m-hafnium oxide, barium-lithium pair (Ba<sub>Hf</sub>–Li<sub>i</sub>), charge 0, spin 1/2, about C1 symmetry, nucleus: Hf with 7 O at 2.00 to 2.35 Å, 2.13 Å from the atom with the most spin by r2SCAN on HSE06 geometries (remark: this charge is never the stable one; the isotropic part lacks core polarization) -> ¹⁷⁷Hf Fermi contact hyperfine interaction -14.2 MHz, ¹⁷⁷Hf anisotropic hyperfine parameter b (A∥ = a + 2b) 0.49 MHz